Computed values

Compound & Symmetry & Method & Hill-averaged Poisson ratio & Longitudinal sound speed in the polycrystalline material [km/s] & Transverse sound velocity vt of the polycrystalline aggregate [km/s] & Debye temperature derived from elastic moduli [K] \\
\hline
PbSrZr2O6 & Fm-3m & DFT-PBEsol & 0.270 & 6.583 & 3.692 & 505.3 \\